gas-phase reaction MoCl5(NHMe) → MoCl5 + NHMe / r²SCAN-D4//PBE0-D3(BJ) (remark: not checked against measurements) / bond strength as the dissociation enthalpy at T = 298 K: 158.6 kJ/mol
gas-phase reaction Ru(EtCp)(dmpd) → Ru(dmpd) + EtCp, dmpd: 2,4-dimethylpentadienyl / ωB97M-V//PBE0-D3(BJ) (remark: not checked against measurements; unsure, as CCSD(T) disagrees) / bond strength as the dissociation enthalpy at T = 298 K: 527.8 kJ/mol / reaction Gibbs free energy at 298 K and 1 bar: 458 kJ/mol / reaction Gibbs free energy at 500 K and 1 bar: 409 kJ/mol / reaction Gibbs free energy at 700 K and 1 bar: 360 kJ/mol